Relaxed structures from a DFT study of (2,4-dimethylpentadienyl)(ethylcyclopentadienyl)ruthenium adsorbed on amorphous SiO2 with 4.1 F per nm²

They can include metastable forms and reference structures, such as a clean host or a free molecule. Learned potentials proposed many of the starting structures, and made any amorphous part.

A slab (C14F6H26O54RuSi29), relaxed in r2SCAN+rVV10 with the first 34 atoms held:
130
Lattice="12.0481 0 0 -0.1842 12.0409 0 0 0 34" pbc="T T F"
H 6.495 8.504 5
H 1.397 2.37 5.221
H 5.891 4.253 5.189
H 11.44 11.547 5.236
O 0.269 11.591 5.618
O 0.771 2.226 5.933
O 8.161 3.645 6.092
H 10.633 4.226 6.212
Si 6.606 3.958 6.436
Si 6.571 8.685 6.449
Si 0.771 0.764 6.654
O 7.192 10.182 6.744
H 2.94 4.14 6.884
Si 9.444 3.98 7.027
O 5.941 2.668 7.147
O 7.549 7.546 7.092
O 5.076 8.57 7.086
O 2.237 0.405 7.21
O 6.488 5.182 7.481
O 9.145 0.083 7.704
O 11.695 0.874 7.784
O 9.067 5.368 7.81
O 3.884 10.753 7.875
O 9.703 2.679 7.951
Si 7.654 6.183 7.968
Si 7.948 10.878 8
Si 3.326 0.06 8.346
Si 10.2 1.178 8.301
Si 4.285 9.267 8.312
O 8.806 9.659 8.647
O 2.967 8.441 8.835
O 6.863 11.426 9.101
O 5.329 9.28 9.562
O 2.308 11.819 9.685
Si 3.003 4.29 8.33
O 2.966 5.882 8.498
O 4.47 1.166 8.661
Si 5.357 2.52 8.662
O 4.38 3.754 8.985
O 1.8 3.541 9.119
O 7.297 6.461 9.515
Si 2.833 7.032 9.593
O 6.533 2.632 9.789
O 10.351 1.097 9.901
Si 9.185 9.474 10.22
O 1.397 6.832 10.325
O 10.673 9.993 10.49
Si 1.307 3.307 10.647
O 11.736 3.289 10.55
O 4.122 7.043 10.591
O 8.997 7.96 10.737
Si 7.105 11.494 10.71
O 9.053 3.182 10.758
Si 10.465 2.367 10.909
Si 4.963 8.405 10.926
O 7.957 0.873 11.045
Si 7.616 2.447 10.977
Si 7.649 7.086 10.953
Si 2.002 0.282 11.135
O 8.16 10.356 11.098
O 1.944 1.913 11.211
O 0.326 11.784 11.347
O 6.4 7.961 11.525
O 1.742 4.581 11.575
O 5.861 11.355 11.743
Si 1.209 6.107 11.774
Si 11.428 10.571 11.793
O 3.996 9.273 11.883
O 7.958 5.921 12.021
O 0.241 9.314 12.332
O 2.753 11.626 12.261
O 10.743 1.815 12.392
O 11.754 6.05 12.411
O 7.121 2.807 12.484
O 1.956 7.174 12.761
O 10.382 11.221 12.865
Si 3.358 10.293 12.972
H 3.52 2.546 13.206
Si 10.291 0.678 13.435
Si 1.153 8.466 13.372
Si 5.905 11.38 13.388
F 9.241 4.269 13.537
Si 8.558 5.69 13.486
O 8.765 1.006 13.818
Si 7.417 1.898 13.81
O 6.218 0.836 13.945
Si 11.288 6.503 13.914
O 9.695 6.77 13.868
O 2.264 9.514 13.888
F 7.114 10.497 13.87
C 3.382 3.278 13.986
O 4.544 10.755 13.953
H 1.154 3.311 14.307
H 5.462 3.992 14.41
O 0.08 7.803 14.408
F 7.41 5.742 14.547
C 2.132 3.698 14.559
C 4.404 4.053 14.607
H 5.049 7.2 14.594
F 11.165 0.835 14.731
F 11.537 5.333 14.934
F 7.438 2.859 15.046
H 3.587 7.723 15.436
H 1.581 0.661 15.505
C 2.409 4.722 15.517
C 3.819 4.946 15.548
C 4.593 7.326 15.579
Ru 3.344 2.793 16.106
H 1.679 5.24 16.121
H 5.172 8.07 16.13
C 2.382 0.865 16.212
H 3.081 0.046 16.315
C 4.548 5.99 16.328
H 5.566 5.647 16.525
H 0.025 2.106 16.599
H 4.784 0.524 16.748
H 5.988 1.871 16.655
C 4.967 1.581 16.88
C 1.992 1.662 17.334
H 4.065 6.131 17.299
C 0.549 2.031 17.551
C 4.371 2.316 17.95
H 0.045 1.255 18.137
H 0.446 2.979 18.082
C 2.966 2.26 18.189
H 6.014 3.675 18.156
C 5.188 3.288 18.755
H 2.583 2.934 18.951
H 4.594 4.13 19.115
H 5.625 2.785 19.624

A slab (C14F6H26O54RuSi29), relaxed in r2SCAN+rVV10 with the first 34 atoms held:
130
Lattice="12.0481 0 0 -0.1842 12.0409 0 0 0 34" pbc="T T F"
H 6.495 8.504 5
H 1.397 2.37 5.221
H 5.891 4.253 5.189
H 11.44 11.547 5.236
O 0.269 11.591 5.618
O 0.771 2.226 5.933
O 8.161 3.645 6.092
H 10.633 4.226 6.212
Si 6.606 3.958 6.436
Si 6.571 8.685 6.449
Si 0.771 0.764 6.654
O 7.192 10.182 6.744
H 2.94 4.14 6.884
Si 9.444 3.98 7.027
O 5.941 2.668 7.147
O 7.549 7.546 7.092
O 5.076 8.57 7.086
O 2.237 0.405 7.21
O 6.488 5.182 7.481
O 9.145 0.083 7.704
O 11.695 0.874 7.784
O 9.067 5.368 7.81
O 3.884 10.753 7.875
O 9.703 2.679 7.951
Si 7.654 6.183 7.968
Si 7.948 10.878 8
Si 3.326 0.06 8.346
Si 10.2 1.178 8.301
Si 4.285 9.267 8.312
O 8.806 9.659 8.647
O 2.967 8.441 8.835
O 6.863 11.426 9.101
O 5.329 9.28 9.562
O 2.308 11.819 9.685
Si 3.015 4.297 8.327
O 3.027 5.893 8.457
O 4.474 1.161 8.66
Si 5.361 2.514 8.661
O 4.38 3.742 8.991
O 1.799 3.597 9.139
O 7.309 6.454 9.521
Si 2.85 7.02 9.569
O 6.542 2.628 9.779
O 10.351 1.102 9.903
Si 9.185 9.477 10.221
O 1.399 6.779 10.258
O 10.669 10.012 10.492
O 11.744 3.281 10.565
O 4.124 7.036 10.586
Si 1.314 3.314 10.662
O 9.003 7.962 10.739
Si 7.106 11.496 10.708
O 9.054 3.184 10.767
Si 10.466 2.366 10.921
Si 4.966 8.399 10.922
O 7.959 0.873 11.048
Si 7.616 2.448 10.975
Si 7.657 7.084 10.959
Si 2.004 0.288 11.136
O 8.153 10.352 11.098
O 1.973 1.922 11.2
O 0.317 11.817 11.346
O 6.403 7.958 11.52
O 1.733 4.58 11.621
Si 1.188 6.118 11.729
O 5.855 11.361 11.733
Si 11.415 10.606 11.795
O 4.002 9.263 11.881
O 7.96 5.931 12.044
O 0.233 9.359 12.344
O 2.748 11.607 12.25
O 10.73 1.826 12.411
O 11.731 6.079 12.352
O 7.091 2.812 12.47
O 1.931 7.208 12.688
O 10.355 11.246 12.858
Si 3.357 10.283 12.967
H 3.684 5.322 13.313
Si 1.145 8.482 13.357
Si 5.9 11.381 13.376
Si 10.261 0.694 13.453
Si 8.561 5.697 13.51
H 3.677 2.118 13.609
F 9.205 4.258 13.563
H 5.312 4.785 13.738
O 8.73 1.037 13.819
Si 7.376 1.914 13.804
H 4.895 6.505 13.801
O 6.183 0.839 13.939
H 1.29 3.344 13.893
Si 11.309 6.489 13.883
O 9.72 6.753 13.883
O 2.275 9.498 13.889
F 7.124 10.521 13.859
O 4.548 10.745 13.944
C 4.52 5.492 13.99
O 0.087 7.793 14.385
C 3.037 2.072 14.478
C 1.779 2.724 14.629
F 7.447 5.794 14.598
F 11.096 0.812 14.774
F 11.623 5.284 14.84
F 7.34 2.865 15.047
H 2.072 5.903 14.955
C 4.067 5.347 15.419
C 3.313 1.374 15.688
C 2.723 5.659 15.788
H 4.198 0.79 15.896
C 1.275 2.434 15.938
H 5.926 4.446 15.977
Ru 3.108 3.571 16.146
H 0.32 2.738 16.336
C 4.952 4.731 16.353
C 2.234 1.591 16.594
H 2.493 6.22 16.684
H 1.777 10.95 17.189
H 0.207 11.74 17.343
H 6.251 2.793 17.558
C 4.579 4.169 17.611
C 1.188 11.63 17.809
C 2.066 0.948 17.931
C 3.269 4.345 18.153
C 5.561 3.24 18.275
H 2.824 5.325 18.257
H 3.043 0.823 18.406
H 1.481 1.607 18.579
H 5.034 2.443 18.801
H 1.052 11.167 18.788
H 3.026 3.679 18.978
H 6.148 3.785 19.02
